According to r2SCAN+rVV10, one N2 molecule in hydrogen-containing amorphous carbon (36 at.% H, cell formula C96H54) (at one cell's bottleneck, in a ring of 26 C atoms, centred 1.4 Å from the nearest atom of the undisturbed glass, closest contact N to H 1.69 Å) (remark: the glass is a bond-switching model; for the intact gas, which may also react with the glass) has a hop distance over the barrier of 10.4 Å, a largest net atomic displacement in the glass network on barrier crossing of 0.0 Å, an ETS − E(shallower site) for that single hop at coarser settings of 2.58 eV and an Em of that single hop from its lower-energy site (coarser settings) of 2.58 eV.

At the PBE0-D3(BJ)//ωB97X-D3(BJ) level, the gas-phase ligand exchange Al(CH3)2Cl + AlCl3 → Al(CH3)Cl2 + Al(CH3)Cl2 (remark: not checked against measurements) shows a ΔH of reaction at 298 K of -18.9 kJ mol⁻¹.

According to scalar-relativistic r2SCAN, the isolated neutral S–Cl diatomic system (lowest electronic state found, spin-unrestricted) has a number of spin-up minus spin-down electrons with the atoms 0.45 Å apart of 1, a number of spin-up minus spin-down electrons with the atoms 0.5 Å apart of 1, a number of spin-up minus spin-down electrons with the atoms 0.6 Å apart of 1, a number of spin-up minus spin-down electrons with the atoms 0.7 Å apart of 3, a number of spin-up minus spin-down electrons with the atoms 0.8 Å apart of 3 and a number of spin-up minus spin-down electrons with the atoms 0.9 Å apart of 1.

According to DD-PBE0 on HSE06 geometries, a substitutional Mg impurity at the Al site (Mg_Al) in alpha-aluminium oxide (charge +1, spin 1, about C1 symmetry, nucleus: Al with 6 O at 1.83 to 1.99 Å, 6.31 Å from the atom with the most spin) has a ²⁷Al nuclear quadrupole coupling constant (NQCC) of -2.53 MHz and a ∫(ρ↑ − ρ↓) dV over the atom's Voronoi cell of -0.009 electrons.

According to HSE, P42/nmc-phase ZrO2 (tetragonal) (stress-free) (remark: not checked against measurements) has an ε∞ (mean) of 4.74.

According to r2SCAN+rVV10, the reaction H2 → H* + H* on clean (111) surface of copper (0.88 nm² cell) (remark: not checked against measurements) has a reaction energy before product desorption, relative to the separated reactants, with the surface annealed of -0.73 eV.

At the r2SCAN+rVV10 on r2SCAN geometries level, an extra Mo atom in amorphous Zr2Al2O7 (mean over cells' lowest sites) (remark: not checked against measurements; a learned potential made the glass) shows a (6+/5+) defect level above the top of the valence band of 0.41 eV, a (5+/4+) defect level above the top of the valence band of 0.98 eV, a (4+/3+) defect level above the top of the valence band of 1.76 eV, a (3+/2+) defect level above the top of the valence band of 2.79 eV, a (2+/+) defect level above the top of the valence band of 3.12 eV and a (+/0) defect level above the top of the valence band of 3.33 eV.

At the ωB97M-V//r2SCAN+rVV10 level, the reaction Ru(acac)2(CO)2 → Ru(acac)2(CO)* + CO (Ru(acac)2(CO)2 = bis(acetylacetonato)dicarbonylruthenium) at a full inhibitor layer of acetic acid (bound by AcOH + OH* → C2H3O2* + H2O; 3.4 per nm²) on a-SiO2 slab with 4.1 surface OH per nm² (1.45 nm² cell) (remark: not checked against measurements; an unconfirmed saddle; crowded by its periodic images; one patch of a glass that a learned potential made; the slab has a lower form) shows an activation barrier relative to the adsorbed state of 1.79 eV.

According to rev-vdW-DF2, the band of the wag of SiH2 bonded to two Si (one mode per cell) at the reacting site after the step Si2H6(g) → Si2H5* + H* (at two bonded surface atoms (bare Si and bare Si)) on (110)-oriented silicon with hydrogen surface termination outside the reaction site (1.3 nm² cell) (remark: not checked against measurements; the product may have lower forms) has an IIR per cell (E ⊥ surface) of 61 km/mol.

According to r2SCAN+rVV10, a gain peak (mostly the bend of NH bonded to two Si; the highest in wavenumber of 3 such) in the infrared difference spectrum (after less before, reacting groups only, field normal to the surface, 20 cm-1 line width) of the step N-H* + SiH2I2 → N-SiH2I* + HI on β-Si3N4(0001) with 6.0 NH2 and 6.0 NH per nm² (1.5 nm² cell) (remark: such values missed their lab check in r2SCAN+rVV10; the product may have lower forms) has a band position (harmonic approximation) of 1243 cm-1.

At the PBEsol at r2SCAN's lattice level, a substitutional Si impurity at the As site (Si_As) in gallium monoarsenide (charge -1, Td symmetry, local vibrational mode: the only one, 3-fold degenerate) shows a harmonic frequency calculated in the 64-atom host supercell with one k-point of 389 cm-1.

According to r²SCAN, a free-standing 0.44 nm thick (0001) film of TaSi2 in P6222 (2 atomic layers) (remark: this method missed its lab check on elements' work functions) has an electron work function of 4.41 eV.